Simulation summary

| Crystal | Symmetry | Theory | Formation enthalpy [eV/atom] | experimental value |
|---|---|---|---|---|
| LaGd4Y3O8Te2F4 | P4mm | hybrid DFT (HSE06) | -3.6 | - |
| Cu$_2$O | Fd-3m, no. 227 | DFT (r2SCAN) | -0.3 | Cu2O (cuprite, Pn-3m): formation enthalpy = -40.3 kcal/mol (298 K) |
| MgZnSc$_3$SbS$_8$ | R3m, no. 160 | hybrid DFT (HSE06) | -1.5 | - |
| Hf$_2$Ta$_2$C$_2$AsP | P3m1, no. 156 | DFT (r2SCAN) | -1.0 | - |
| TiMo$_4$N$_3$ | I4/mmm, no. 139 | DFT-LDA | -0.9 | - |
| Li$_3$NbO$_4$ | Pmn2$_1$, no. 31 | DFT (r2SCAN) | -2.6 | - |
| zircon-type ScVO4 | I41/amd | DFT (r2SCAN) | -3.1 | - |
| Sn$_2$TaSe$_2$ | Fmm2, no. 42 | rev-vdW-DF2 | -0.5 | - |
| Hf2Se | P63/mmc | DFT (r2SCAN) | -0.9 | - |
| TiO$_2$ | Pmmn, no. 59 | B3LYP | -3.3 | TiO2 (phase not stated): formation enthalpy = -944.7 kJ/mol (298 K) |
| SrBeI$_4$ | Pnma, no. 62 | DFT (r2SCAN) | -1.3 | - |
| LiSiBS$_4$ | I-4, no. 82 | r2SCAN+rVV10 | -0.8 | - |
| Ba$_2$FeSbS$_5$ | Pnma, no. 62 | r2SCAN+rVV10 | -1.4 | - |
| NaW$_2$N$_3$ | R-3m, no. 166 | DFT (r2SCAN) | -0.6 | - |
| Hf$_2$SnN MAX phase | - | DFT (r2SCAN) | -1.1 | - |
| Ge$_3$Te$_4$ | R-3m, no. 166 | r2SCAN+rVV10 | 0.0 | - |
| SrCaNi$_2$H$_6$ | P4/mmm, no. 123 | DFT (r2SCAN) | -0.5 | - |
| Pt$_4$AsTe$_2$ | R3m, no. 160 | r2SCAN+D4 | -0.3 | - |
| BiSn$_4$PTe$_4$ | C2/m, no. 12 | DFT (r2SCAN) | -0.2 | - |
| Sc$_4$ZrN$_4$ | I4/m, no. 87 | DFT (r2SCAN) | -1.9 | - |
| SrAc$_2$MoO$_6$ | P2$_1$/c, no. 14 | DFT (r2SCAN) | -3.0 | - |
| Bi$_2$MoO$_6$ | Pca2$_1$, no. 29 | DFT (PBEsol) | -1.7 | - |
| NiReO$_4$ | P2/c, no. 13 | DFT (r2SCAN) | -1.5 | - |
| Rh$_3$Zn$_2$Al | P4/mmm, no. 123 | DFT (r2SCAN) | -0.7 | - |
| W$_9$N | Amm2, no. 38 | DFT (r2SCAN) | 0.0 | - |
| TiV$_9$W$_2$Si$_4$ | P-4m2, no. 115 | DFT (r2SCAN) | -0.5 | - |
| Ca$_4$YScN$_4$ | P2/m, no. 10 | DFT (r2SCAN) | -1.3 | - |
| Hg$_3$S$_2$O$_7$ | C2, no. 5 | r2SCAN+D4 | -1.0 | - |
| Cs$_2$In$_2$TeS$_3$ | C2/c, no. 15 | r2SCAN+rVV10 | -1.1 | - |
| Os$_2$AgB$_3$ | P-3m1, no. 164 | r2SCAN+rVV10 | -0.2 | - |
| hexagonal antiperovskite Ba$_3$SbN | - | r2SCAN+rVV10 | -1.1 | - |
| ZnIn$_2$SnP$_4$ | P-42m, no. 111 | r2SCAN+rVV10 | -0.3 | - |